AM05 predicts that ZnHg4CdSe3Te3 (Cm, monoclinic) (remark: doubtful: it includes the strain energy of another functional's geometry) has an excess enthalpy over a mechanical mixture of Cm Cd5ZnSe3Te3 and Cm Hg5ZnSe3Te3 of -4.039 meV per atom.